MS2 predicts that trigonal NbSi2C3 in P3m1, no. 156 has a density of states within about 0.4 eV of the Fermi level of 0.286 states/eV per atom.
optB88-vdW gives monoclinic WMo2N3 in C2/m, no. 12 (C2/m order with 33% unlike pairs) a density of states within about 0.4 eV of the Fermi level of 0.467 states/eV per atom.
GGA-PBE predicts that W3TaSe6Te2 in Pmm2 (remark: doubtful) has a density of states within about 0.4 eV of the Fermi level of 0.268 states/eV per atom.
LDA gives monoclinic TaVSi4 in P2, no. 3 (+1% biaxial strain in the (001) plane) a density of states within about 0.4 eV of the Fermi level of 0.391 states/eV per atom, an energy relative to the unstrained cell of 3.915 meV/atom and a mean in-plane stress, positive in tension of 4.617 GPa.